Computed values

Crystal & Symmetry & System & Functional & Remark & Result \\
\hline
L10 CoNi & - & iron replacing nickel (Fe$_{Ni}$), Fe doping level: 12.5% & PBEsol & - & DOS within ~0.4 eV of E$_{F}$ 1.155 states/eV per atom; electron spin polarization in an energy window around E$_{F}$ -65.80 %; net spin magnetisation per cell 20.31 μB; highest spin magnetic moment among all atomic sites 2.489 μB \\
monoclinic Bi4 Cl1 O4 P1 & C2/m & (010) surface plane, 5.8 Å thick & PBE & doubtful & WF 3.59 eV \\
trigonal Cd1 Mg1 O3 Zn1 & P3m1 & - & PBE & - & m$_{e}$* 0.19 m0 \\
trigonal Al1 As3 Ga2 In3 P3 & P31m & (10$\bar{1}$0) surface plane, 12.3 Å thick & r2SCAN & - & ionization potential 5.20 eV \\
monoclinic As1 C11 Si6 Ti6 & Cm & dopants on mutually distant sites & PET-OMat-S (machine-learned potential) & - & energy of the pair relative to the two isolated defects -1.159 eV \\
CrGeTe2 & Pnnm & - & PBEsol & - & DOS within ~0.2 eV of E$_{F}$ 0.276 states/eV per atom; electron spin polarization in an energy window around E$_{F}$ 94.06 %; highest spin magnetic moment among all atomic sites 3.649 μB \\
zinc blende GaAs & F$\bar{4}$3m & - & LDA & - & maximum phonon frequency at Γ (simulation cell) 271.6 cm⁻¹ \\
NbOI2 & C2 & sheet, 2 layers & HSE06@PBE & - & CBM depth below vacuum 3.89 eV \\